rhombohedral AgGaTe2 (R3m)
functional: r²SCAN
density of states within about 0.2 eV of the Fermi energy: 0.527 states/eV per atom
mean magnitude of the group velocity on the Fermi surface: 6.491 10⁵ m/s

trigonal Hf2ZrSSe5 (P3m1)
functional: GGA-PBE
remark: doubtful: the gap is so narrow that the bands may be inverted
conduction-band effective mass: 0.49 mₑ

monoclinic Zn4SSeTe2 (Cm)
functional: LDA
computed band gap Eg: 0.3 eV

orthorhombic Na3AgS2 (Ibam)
functional: GGA-PBEsol
remark: without LO-TO splitting
highest phonon wavenumber at q = 0 (without LO–TO splitting): 320 cm^-1

tetragonal TiO2 (P42/nmc)
functional: GGA-PBE
remark: without LO-TO splitting
highest phonon wavenumber at q = 0 (without LO–TO splitting): 633 cm^-1
lab value: TiO2 (rutile, P42/mnm): highest zone-centre phonon 24.78 THz (B2g mode, Raman scattering)

tetragonal K5ClBr4 (I4/mmm)
functional: HSE
computed min. direct gap: 5.550 eV

cubic perovskite SrTiO3, under uniaxial strain of +1.6% in the [111] direction, other dimensions fixed
functional: rigid-ion Morse (force field)
lowest Γ-point phonon frequency excluding acoustic modes (imaginary reported as negative): 155.2 cm^-1

monoclinic GaAlP2 (Cm), under uniaxial strain of +2.4% in the [010] direction, other dimensions fixed
functional: PBEsol+D3(BJ)
remark: doubtful
conduction-band effective mass: 0.33 mₑ

Al2HgSn (Cm)
functional: MACE-MPA-0 (machine-learned potential)
remark: doubtful
ΔEf: 0.1 eV per atom

monoclinic Au4Pb2P3Sb (Cm), uniaxially strained by -2% along [100]
functional: GGA-PBEsol
longest Au–neighbour distance in the first coordination sphere: 2.889 Å
mean lateral strain ε_lat: 0.730 %

TiS2, sheet, using the SnS2 cell parameters
functional: HSE
conduction band minimum below the vacuum level: 5.4 eV

orthorhombic EuH2 (Pnma), (001)-plane biaxial strain: +1.5%, cell clamped out of plane
functional: SCAN
maximum atom-resolved spin moment: 6.617 μ_B

FePt2Pd (P4/mmm)
functional: PET-OMat-S (machine-learned potential)
remark: not the ground state
lowest Γ-point phonon frequency excluding acoustic modes (imaginary reported as negative): 100.4 cm^-1

rhombohedral GaAlAsSb (R3m), biaxially strained by +2.4% in the (0001) plane
functional: LDA
mean atomic volume: 26 Å^3/atom

Rb4TiSe4 (P-43m)
functional: GGA-PBEsol
mean atomic volume: 35 Å^3/atom

monoclinic Bi7As3 (Cm)
functional: GGA-PBE
remark: doubtful
density of states within about 0.2 eV of the Fermi energy: 0.139 states/eV per atom

monoclinic Co4HfZrSi4 (C2/m), [001]–[010] shear strain: +5.4%
functional: SevenNet-0 (machine-learned potential)
total energy per atom referenced to zero strain: 8.342 meV atom⁻¹
shearing stress (τ): 3.756 GPa

orthorhombic AuFeOTe (Cmme)
functional: GGA-PBE
a-axis lattice constant: 5.582 Å
b-axis lattice constant: 5.669 Å
lattice parameter c: 9.778 Å
theoretical density: 8.510 g/cm3
avg. NN distance rNN: 2.429 Å
minimum distance from Te to its nearest neighbors: 2.878 Å

Mg4TiSiO8 (P3m1)
functional: GGA-PBEsol
remark: doubtful
conduction-band effective mass: 7.53 mₑ

AuCu3-type LaSn3
functional: GGA-PBEsol
remark: doubtful
density of states within about 0.2 eV of the Fermi energy: 0.583 states/eV per atom
mean magnitude of the group velocity on the Fermi surface: 6.288 10⁵ m/s

orthorhombic MnZn6 (Cmmm)
functional: AM05
density of states within about 0.4 eV of the Fermi energy: 0.491 states/eV per atom
spin polarisation of the electronic states near the Fermi level: -35.35 %
maximum atom-resolved spin moment: 2.762 μ_B

HfSnSSe3 (P3m1)
functional: PBE+D3(BJ)
B0: 36 GPa

FeCoNi (I4mm), at 16 GPa
functional: r²SCAN
computed band gap Eg: 0.0 eV

rhombohedral KNbO3 (R3m), biaxially strained by +2% in the (0001) plane
functional: SCAN
total energy per atom referenced to zero strain: 8.409 meV atom⁻¹
average in-plane normal stress (+ tensile, − compressive): 5.288 GPa